Calculated properties

Formula, Case, Method, Remark, Isotropic ⁸⁷Sr hyperfine coupling a [MHz], Axial ⁸⁷Sr hyperfine coupling b (A∥ = a + 2b) [MHz]
w-AlN, "Sr-on-Al substitution, charge +2, spin 3/2, about Cs symmetry, nucleus: Sr with 5 N at 2.26 to 2.93 Å, part of the defect, 2.3 Å from the atom with the most spin", r2SCAN on HSE06 geometries, "the ground state is unsure; rough, as it's sensitive to the k-mesh; the isotropic part lacks core polarization", -34.2, 2.35